DFT results

1. fluorinated monoclinic ZrO<sub>2</sub>(-111) surface at a F coverage of 18.0 nm⁻², ligand transfer F* + AlCl(CH3)2 → Cl* + AlF(CH3)2, which hands Cl to a top Zr atom (originally bonded to 5 F and 3 O; already with 2 Cl in place of as many F), 1.33 nm² cell: r2SCAN+rVV10 (remark: not checked against measurements; the starting surface has a lower form; the surface is metastable, as it has a lower form) energy of the deepest well located, relative to the separated reactants -1.84 eV
2. (Ti_Mg)_1(V_Mg)_1 in rock-salt MgO, 16-f.u. cell, lowest arrangement found, stress-free, space group I4/mmm, pseudocubic axes a ≤ b ≤ c, single domain at 0 K and fixed strain: PBEsol (remark: not checked against measurements; r2SCAN+rVV10 misses the rise in permittivity seen in real (Be,Mg)O films) b-axis relative permittivity between −1 and +1 MV/cm 14.2, change in polarization along b on applying 1 MV/cm 1.17 μC/cm2, energy-storage density W at E = 1 MV/cm (E ∥ b) 0.58 J/cm³
3. ScAl (Pm-3m, no. 221), Ir<sub>Sc</sub>: r2SCAN (remark: not checked against measurements; may not be converged with the cell's size) defect formation energy of dissolved Ir, chemical potentials fixed by bulk Ir and bulk Sc -0.24 eV
4. corundum (aluminum oxide), Re<sub>Al</sub>, net spin 1 μB at charge -1 and 0 μB at charge -2: HSE06 (2−/−) double acceptor level above the valence band 7.11 eV, (2−/−) double acceptor level below the conduction band 1.00 eV